First-principles data

With DFT (r2SCAN), we obtain for indium nitrate in Cc an isochoric specific heat capacity (298 K) of 0.656 kJ/(kg K).

Calculations on Bi2Se2S in R-3m with r2SCAN and r2SCAN+rVV10 yield an electronic part of the relative permittivity (εel) of 14.2, a lattice contribution to the static dielectric constant of 41.0, a refractive index n of 3.77, an optical anisotropy Δn of 0.839, a below-bandgap Fresnel reflectance of 0.338 and an electronic polarizability of 27.3 Å³ per formula unit.

As measured, ZrSiO4 (I41/amd) has an electronic permittivity of 3.84 (zircon, above 10^12 Hz), a refractive index of 1.92 (zircon, visible light) and a size of the birefringence of 0.059 (zircon, at 589 nm, high type). With DFT (r2SCAN), we obtain for ZrSiO4 in I41/amd an electronic part of the relative permittivity (εel) of 3.87, a lattice contribution to the static dielectric constant of 8.49, a refractive index n of 1.97, an optical anisotropy Δn of 0.052, a below-bandgap Fresnel reflectance of 0.106 and an electronic polarizability of 7.67 Å³ per formula unit.

With r2SCAN and r2SCAN+rVV10, we obtain for LiBrO4·3H2O in P6_3mc a highest polar LO phonon frequency of 3714 cm-1.